First-principles data

Nb4N3 (I4/mmm), dissolved Si, rich limits set by the pure elements or spontaneous vacancies, ignoring other compounds by RPBE on r2SCAN geometries (remark: not checked against measurements) => equilibrium activation energy of diffusion as an interstitial, from its most stable site (Nb-rich) 3.53 eV, equilibrium activation energy of diffusion as an interstitial, from its most stable site (N-rich) 4.81 eV